Crystal & Symmetry & System & Functional & Remark & Result \\
\hline
reaction Ru(C6H6)(tmm)* → Ru(CH2C(CH)CH2)(C6H6)* + H* on Ru(0001) precovered with 7.5 CO per nm² & - & 1.59 nm² cell, tmm: trimethylenemethane & RPBE//rev-vdW-DF2 & the reactant is unbound in this method, so this means little & activation barrier from the adsorbed reactant 0.21 eV \\
Si3H8* dissociating to SiH3SiH2SiH2* + H* on Ni/Si-terminated NiSi(111) at 1.3 iPr-amd/nm² & - & 1.54 nm² cell, iPr-amd: N,N'-diisopropylacetamidinate & r²SCAN+rVV10//rev-vdW-DF2 & the same calculation in rev-vdW-DF2 missed its lab check on clean surfaces' barriers; an adsorbed state may be short-lived; only a state on top of the layer, and a chemisorbed one may have been missed; it may split as it lands; getting through the layer probably has a higher barrier; the top lies below the separated reactants or products & activation barrier from the adsorbed reactant -0.17 eV \\
surface reaction SiH4(ads) + F(ads) → SiH3(ads) + HF(ads) on Si-terminated HfSi(210) (lattice parameters b < c < a) & - & - & rev-vdW-DF2 & not checked against measurements & reaction energy (each species adsorbed separately) 1.33 eV \\
gas-phase formation of Ga(C2H5)(CH3)2 and Al(C2H5)(CH3)2 from Ga(C2H5)2(CH3) and Al(CH3)3 via ligand exchange & - & - & collision-limit rate theory on PW6B95-D3(BJ)//ωB97X-D3(BJ) & not checked against measurements; no saddle was found, and the real rate may be far lower & log10 of an upper bound on the rate constant in cm³ molecule⁻¹ s⁻¹ (100 °C, high-pressure limit) -9.6; log10 of an upper bound on the rate constant in cm³ molecule⁻¹ s⁻¹ (200 °C, high-pressure limit) -9.5; log10 of an upper bound on the rate constant in cm³ molecule⁻¹ s⁻¹ (300 °C, high-pressure limit) -9.5; log10 of an upper bound on the rate constant in cm³ molecule⁻¹ s⁻¹ (400 °C, high-pressure limit) -9.4 \\
CZr & Fm-3m, #225 & Ir_Zr defect, rich limits set by the pure elements or spontaneous vacancies, ignoring other compounds & r²SCAN & not checked against measurements & solution energy (Zr-rich, Ir from bulk Ir) 3.69 eV; solution energy (C-rich, Ir from bulk Ir) 2.54 eV \\
SiH3Cl(ads) → SiH2Cl(ads) + H(ads) on Mo3Si(110) (Si termination, I precoverage 5.9 nm⁻²) & - & 1.35 nm² cell & r²SCAN+rVV10//rev-vdW-DF2 & not checked against measurements & reaction energy (each species adsorbed separately) 0.60 eV \\
shorted capacitor of wurtzite AlN (0001) on Pt(111) and under Ti-ended TiN(111) & - & 8 cation planes thick, fcc Pt and rock-salt TiN strained to fit the film, abrupt single-domain model, polarized toward the top interface & r²SCAN+rVV10 & not checked against measurements & mean out-of-plane polar cation-anion offset in the bulk 0.59 Å \\
clean anatase TiO2(101) surface & - & O atom (bonded to H and C; donating an H bond to O) of intact adsorbed CF3COOH, coverage 0.86 per nm² & HSE06 ΔSCF on r²SCAN+rVV10 geometries & its lab check passed, but had no case like this & core-level O 1s binding energy (from the vacuum level of the adsorbate-free surface, calibrated to one measured line) 539.15 eV; core-level O 1s binding-energy shift (relative to the substrate's own line) 3.50 eV \\
the aqueous cleavage of the Sn-N bond of SnF3-NHSn(OH)3 (a cluster model of the oxidised surface of a nitride of Sn) by HCl & - & 3 further explicit waters, etchant at 1 mol/L, its parts already together, a path on which the metal first binds the new group & ωB97M-V/SMD//B3LYP-D4 & this method missed its lab check; the change with temperature is unreliable; rough, as its top isn't a saddle; the metal has fewer neighbors than in many solids, so may react far more easily than its film; the metal may hold too few waters; ωB97M-V's barriers on metals are below measured ones; forms with a further bridge, which can be much lower, were left out & Gibbs energy barrier at 80 °C (largest rise from the reactants or any minimum reached first) 96.9 kJ/mol; log10 of the Eyring rate per bond in s⁻¹ (80 °C, 1 mol/L of preassociated etchant) -1.5 \\
MoH2Cp2 adsorbed on Si-terminated tetragonal MoSi2(112) precovered with 3.0 (Cp) per nm² & - & 1.65 nm² cell & r²SCAN+rVV10//rev-vdW-DF2 & the same calculation in rev-vdW-DF2 missed its lab check on clean surfaces; an adsorbed state may be short-lived; the search may have missed a lower arrangement of the layer; it binds differently on the clean surface & change in adsorption energy from the clean surface (positive if weaker) 0.37 eV \\
beta-Ga2O3 & C2/m, #12 & Ca_Ga-V_Ga pair, charge -1, spin 1/2, on the Ga site with 4 O at a mean 1.84 Å and the Ga site with 6 O at a mean 2.00 Å, about C1 symmetry & r²SCAN on HSE06 geometries & - & net spin on all the Ca atoms 0.00 electrons; net spin on all the Ga atoms 0.00 electrons; net spin on all the O atoms 1.00 electrons \\
AlN & - & B_Al-V_N pair, charge +2, spin 1/2, about Cs symmetry, nucleus: Al with 3 N at 1.82 to 1.83 Å, 3.45 Å from the atom with the most spin & r²SCAN on HSE06 geometries & the isotropic part lacks core polarization & isotropic ²⁷Al hyperfine coupling a 11.3 MHz; axial ²⁷Al hyperfine coupling b (A∥ = a + 2b) 6.85 MHz \\